Simulation summary

clean (111) facet of Cu, reaction [C3H7O]* + Ru(EtCp)2 → EtCp* + [C3H7O]Ru(EtCp) (Ru(EtCp)2 = bis(ethylcyclopentadienyl)ruthenium) at a full inhibitor layer of isopropanol (bound by iPrOH → C3H7O* + ½ H2; 3.4 per nm²), less one molecule per cell,, slab cell with a surface area of 1.48 nm² by rev-vdW-DF2//r2SCAN+rVV10 (remark: not checked against measurements; a lower path may exist; an inhibitor lifts off the surface, over an unknown barrier; from a constrained structure, not a true saddle; the true top may be higher) → transition-state energy (relative to the separated reactants) 2.41 eV, activation barrier (from the adsorbed state) 3.24 eV
bare TiN(100), reaction TiI4 → TiI3* + I* at a full inhibitor layer of butanethiol (bound by BuSH → C4H9S* + ½ H2; 5.6 per nm²), less one molecule per cell,, 1.78 nm² cell by rev-vdW-DF2//r2SCAN+rVV10 (remark: not checked against measurements; the inhibitors move aside, over an unknown barrier; the reference layer relaxed to a lower form) → transition-state energy (relative to the separated reactants) 1.00 eV, activation barrier (from the adsorbed state) 1.51 eV, shift of the transition-state energy by the inhibitor (inhibited less uninhibited surface, each at its best site) 4.10 eV, reaction energy (from the separated reactants to the adsorbed products) 0.49 eV
clean (0001) facet of Ru, reaction Hf(MeCp)2Me2 → C14H19Hf* + H* (by C-H scission; Hf(MeCp)2Me2 = dimethylbis(methylcyclopentadienyl)hafnium) at a full inhibitor layer of aniline (bound by aniline → C6H6N* + ½ H2; 1.9 per nm²), less one molecule per cell,, slab cell with a surface area of 1.57 nm² by r2SCAN+rVV10 (remark: not checked against measurements) → transition-state energy (relative to the separated reactants) -1.80 eV, shift of the transition-state energy by the inhibitor (inhibited less uninhibited surface, each at its best site) 0.92 eV, reaction energy (from the separated reactants to the adsorbed products) -2.05 eV
Cl-covered Si0.5Ge0.5(100)-(2×1) in which both atoms of every dimer carry one Cl each, reaction Cl* + PH2(tBu) → H* + PH(tBu)Cl (PH2(tBu) = (tert-butyl)phosphine), slab cell with a surface area of 1.22 nm² by rev-vdW-DF2//r2SCAN+rVV10 (remark: r2SCAN+rVV10 missed its lab check on barriers; a lower path may exist; one random arrangement of the alloy) → transition-state energy (relative to the separated reactants) 1.64 eV
model SiOCH: methylated a-SiO2, 2.8 Si-CH3 nm⁻², 1.4 OH nm⁻², reaction O-H* + Ru(tmm)(CO)3 → O-Ru(CO)3(tmm·H)* (Ru(tmm)(CO)3 = tricarbonyl(trimethylenemethane)ruthenium) at a full inhibitor layer of (tert-butyl)(dimethylamino)dimethylsilane (bound by SiMe2(tBu)(NMe2) + H* → SiC6H15* + C2H7N; 0.7 per nm²), slab cell with a surface area of 1.45 nm² by r2SCAN+rVV10 (remark: not checked against measurements; one patch of a glass that a learned potential made; the slab may have a lower form) → transition-state energy (relative to the separated reactants) 1.21 eV, activation barrier (from the adsorbed state) 1.78 eV, shift of the transition-state energy by the inhibitor (inhibited less uninhibited surface, each at its best site) 0.75 eV, reaction energy (from the separated reactants to the adsorbed products) 0.27 eV
hydroxylated w-ZnO(0001) with 5.6 bridging OH nm⁻², reaction MoCl5 → MoCl4* + Cl* at a full inhibitor layer of aniline (bound by aniline + OH* → C6H6N* + H2O; 4.9 per nm²), slab cell with a surface area of 1.44 nm² by optB88-vdW//r2SCAN+rVV10 (remark: not checked against measurements; a structure isn't fully relaxed; from a constrained structure, not a true saddle; the polar slab has an unscreened field) → transition-state energy (relative to the separated reactants) 6.10 eV, shift of the transition-state energy by the inhibitor (inhibited less uninhibited surface, each at its best site) 10.08 eV
amorphous HfO2 with 6.7 OH per nm², reaction O-H* + Hf(NMe2)4 → O-Hf(NMe2)3* + HNMe2 (Hf(NMe2)4 = tetrakis(dimethylamido)hafnium) at a full inhibitor layer of isopropanol (bound by iPrOH + OH* → C3H7O* + H2O; 5.0 per nm²), 1.19 nm² cell by r2SCAN+rVV10 (remark: not checked against measurements; from a constrained structure, not a true saddle; one patch of a glass that a learned potential made) → transition-state energy (relative to the separated reactants) 3.45 eV, activation barrier (from the adsorbed state) 4.19 eV, shift of the transition-state energy by the inhibitor (inhibited less uninhibited surface, each at its best site) 5.50 eV
clean (110) facet of W, reaction HfCp(NMe2)3 → C11H22HfN3* + H* (by C-H scission; HfCp(NMe2)3 = (cyclopentadienyl)tris(dimethylamido)hafnium) at a full inhibitor layer of butyltrihydroxysilane (bound by Si(nBu)(OH)3 → SiC4H11O3* + ½ H2; 5.4 per nm²), less one molecule per cell,, slab cell with a surface area of 1.48 nm² by rev-vdW-DF2//r2SCAN+rVV10 (remark: not checked against measurements; from a constrained structure, not a true saddle; the reference layer relaxed to a lower form) → transition-state energy (relative to the separated reactants) 5.72 eV, activation barrier (from the adsorbed state) 6.39 eV, shift of the transition-state energy by the inhibitor (inhibited less uninhibited surface, each at its best site) 8.38 eV
a-Al2O3 with a surface OH coverage of 7.2 per nm², reaction O-H* + GaCl3 → O-GaCl2* + HCl at a full inhibitor layer of aniline (bound by aniline + OH* → C6H6N* + H2O; 4.5 per nm²), slab cell with a surface area of 1.11 nm² by rev-vdW-DF2//r2SCAN+rVV10 (remark: not checked against measurements; one patch of a glass that a learned potential made; the slab has a lower form; the top may be a constrained point on the way into the layer) → transition-state energy (relative to the separated reactants) 1.12 eV, shift of the transition-state energy by the inhibitor (inhibited less uninhibited surface, each at its best site) 1.78 eV
amorphous Si3N4 with 4.3 NH2 and 4.3 NH per nm², reaction [C6H12BO2]* + Ru(tmm)(CO)3 → [C6H12BO2]Ru(tmm)(CO)2* + CO (Ru(tmm)(CO)3 = tricarbonyl(trimethylenemethane)ruthenium) at a full inhibitor layer of pinacolborane (bound by HBpin + H* → BC6H12O2* + H2; 1.7 per nm²), less one molecule per cell,, 1.16 nm² cell by HSE06-D3(BJ)//r2SCAN+rVV10 (remark: not checked against measurements; its edge-sharing tetrahedra may be unusually reactive; one patch of a glass that a learned potential made; the slab has a lower form) → transition-state energy (relative to the separated reactants) 1.26 eV, activation barrier (from the adsorbed state) 2.13 eV, reaction energy (from the separated reactants to the adsorbed products) 0.94 eV, reaction energy (from the separated reactants to the separated products) 1.12 eV
hydroxylated (0001) surface of hexagonal La2O3 with 10.0 OH groups per nm², reaction [C4H9S]* + Hf(NMe2)4 → NMe2* + [C4H9S]Hf(NMe2)3 (Hf(NMe2)4 = tetrakis(dimethylamido)hafnium) at a full inhibitor layer of butanethiol (bound by BuSH + OH* → C4H9S* + H2O; 5.8 per nm²), slab cell with a surface area of 1.20 nm² by HSE06-D3(BJ)//r2SCAN+rVV10 (remark: not checked against measurements; from a constrained structure, not a true saddle; the slab has a lower form; the surface has many forms, and lower ones may exist) → transition-state energy (relative to the separated reactants) 8.91 eV, activation barrier (from the adsorbed state) 9.52 eV
disordered RuO2 layer on Ru(0001), with 3.8 OH per nm² (a model of ruthenium's native oxide), reaction [C2H3O2]* + Ru(EtCp)2 → EtCp* + [C2H3O2]Ru(EtCp)* (Ru(EtCp)2 = bis(ethylcyclopentadienyl)ruthenium) at a full inhibitor layer of acetic acid (bound by AcOH + OH* → C2H3O2* + H2O; 3.8 per nm²), less one molecule per cell,, 1.57 nm² cell by r2SCAN+rVV10 (remark: not checked against measurements; from a constrained structure, not a true saddle; one patch of a glass that a learned potential made; the reference layer relaxed to a lower form) → transition-state energy (relative to the separated reactants) 1.35 eV, activation barrier (from the adsorbed state) 2.34 eV
amorphous TiO2 with 4.1 OH per nm², reaction O-H* + Mo(C6H6)2 → O-Mo(C6H6)(C6H6·H)*, 1.46 nm² cell by rev-vdW-DF2//r2SCAN+rVV10 (remark: r2SCAN+rVV10 missed its lab check on barriers; a lower path may exist; a structure isn't fully relaxed; one patch of a glass that a learned potential made; the path was followed in a higher electronic state) → transition-state energy (relative to the separated reactants) 0.38 eV
wurtzite CoO(0001) with 5.7 bridging OH per nm² (a model of cobalt's native oxide), reaction O-H* + SiMe2(NMe2)2 → O-SiMe2(NMe2)* + HNMe2 (SiMe2(NMe2)2 = bis(dimethylamino)dimethylsilane), 1.40 nm² cell by r2SCAN+rVV10 (remark: this method missed its lab check on barriers; a lower path may exist) → transition-state energy (relative to the separated reactants) 0.01 eV